Computed values

SrAuP in I-4m2, neutral O interstitial, 30-atom cell, from the pure elements by MACE-MPA-0 (machine-learned potential) => formation energy E_f -2.95 eV
Ti4CN3 in P2/c, (010) surface, 12.0 Å film by HSEsol => calculated band gap 0.00 eV
Ti3Rh2In3 in P-62m, #189, niobium substitutional on titanium, 1 out of 9 by HSE06 => DOS near EF (about ±0.4 eV) 0.386 states/eV per atom
Hg2Zn2OF6 in Fd-3m, neutral O interstitial, 44-atom cell, from the pure elements by PBEsol+D3 (remark: doubtful: it includes the strain energy of another functional's geometry) => formation energy E_f 0.84 eV
Mn3Ir2Pt10Ga in Pmm2, #25, far configuration by r2SCAN+rVV10 => DOS near EF (about ±0.4 eV) 0.701 states/eV per atom, spin polarisation near the Fermi level 25.02 %, total spin moment per cell 12.59 μ_B, maximum site-projected spin moment 4.054 μ_B
FeCo2Ga in Fm-3m, #225, ruthenium substitutional on iron, 1 out of 8 by PBEsol+DMFT => maximum PM-phase persistent d-shell moment 2.609 μ_B, largest equal-time local magnetic moment of any d shell 2.808 μ_B
Hf2Pd3Ag in P4mm, #99 by PET-OMat-S (machine-learned potential) => lowest optical phonon frequency at Γ (imaginary shown as negative) 73.12 cm^-1
HfTaGa in Ima2, #46 by r2SCAN => incompressibility 163 GPa
Cu4MnTe2Se2 in C2, #5 by PBEsol => cell volume per atom 20.4 Å3/atom
MnAu3(100) surface in I4/mmm, #139, t_film = 4.0 Å by LDA => magnetization M 1.10 Bohr magnetons per atom
Sr2CaGa2P4 in P1 by TPSSh (remark: doubtful: it includes the strain energy of another functional's geometry) => excess enthalpy over a mechanical mixture of C2/c Sr3Ga2P4 and C2/c Ca3Ga2P4 0.353 meV atom⁻¹
CuPbF6 in P-1, Ga substituting for Cu, 1 in 4 by r2SCAN => energy of substitution -3.89 eV
In2Ga2Al3Sb7 in P1, neutral In vacancy (site 1 of 2), 28-atom cell, from the pure elements by r2SCAN+D3(BJ)-ATM (remark: doubtful: it includes the strain energy of another functional's geometry) => formation energy E_f 2.97 eV
FePt2Ni6 in C2/m, (001) surface, 21.6 Å film by PBEsol => DOS near EF (about ±0.2 eV) 1.225 states/eV per atom, spin polarisation near the Fermi level -56.92 %, maximum site-projected spin moment 2.876 μ_B
TiTa2Ge3Si3(001) surface in C2, #5, t_film = 13.3 Å by r2SCAN => average nearest-neighbor distance 2.595 Å, film thickness measured between the outermost atomic centers 11.48 Å, separation of the closest pair of atoms 2.529 Å
Pt5Sn in C2/m, #12 by r2SCAN => DOS near EF (about ±0.4 eV) 0.739 states/eV per atom
SrPdIn in Pnma, (001) surface, 16.9 Å film by r2SCAN => E_surf 0.89 J m-2
AuCuSi(110) surface in F-43m, #216, t_film = 6.1 Å by LDA (remark: doubtful: it includes the strain energy of another functional's geometry) => E_surf 1.15 J m-2
Pd5AgZn4 in P4/mmm, #123, neutral missing zinc atom (site 2 of 2), 40-atom supercell, referenced to the pure elements by PBEsol => formation energy E_f 2.01 eV
Ti10Al3Sb3 in P-62m, neutral Ar interstitial, 32-atom cell by r2SCAN => DOS near EF (about ±0.4 eV) 0.705 states/eV per atom
KCuTe(11-20) surface in P63/mmc, #194, t_film = 6.6 Å by PBEsol => conduction band minimum below the vacuum level 2.44 eV
NiBiO4 in I41md, (110) surface, 4.7 Å film by HISS (remark: doubtful: this k-mesh is coarse for a metal) => conduction band minimum below the vacuum level 6.36 eV
Mg6Pd2AlGa in Pmm2, #25 by rev-vdW-DF2 => DOS near EF (about ±0.4 eV) 0.345 states/eV per atom
Rb2NaAs in P63/mmc by HSE06 => unit cell dimension a 5.432 Å, c 11.39 Å, crystallographic density Dx 3.067 g/cc, average nearest-neighbor distance 3.385 Å, separation of the closest pair of atoms 3.136 Å
InGaTe, (11-20)-oriented film, roughly 8 Å in thickness, outermost In sites occupied by Y by optB88-vdW => work function Φ 4.07 eV
La2GaTe in Cmcm by PBEsol => incompressibility 56 GPa
SrIn2SnO6 in R-3, #148 by PBEsol => formation energy per atom -1.94 eV per atom
V10Mo(100) surface in C2/m, #12, t_film = 10.6 Å by r2SCAN => work function Φ 3.63 eV
NiNbP2(10-10) surface in P63/mmc, #194, t_film = 11.6 Å by PET-OMat-S (machine-learned potential) => E_surf 1.63 J m-2
BaPdTe in P63/mmc, #194, yttrium substitutional on barium, 1 out of 8 by AM05 (remark: doubtful: it includes the strain energy of another functional's geometry) => energy of substitution 1.27 eV
Hf2WTiC4(11-20) surface in R3m, #160, t_film = 4.7 Å by HSE12s => work function Φ 3.96 eV
HfTa2Mn3(110) surface in P4/mmm, #123, t_film = 8.6 Å by r2SCAN+rVV10 (remark: doubtful) => DOS near EF (about ±0.2 eV) 0.706 states/eV per atom